Simulation summary

* barium palladium antimonide (BaPd₃Sb₂) (C2/m): DFT-r2SCAN calculated band gap with SOC 0.00 eV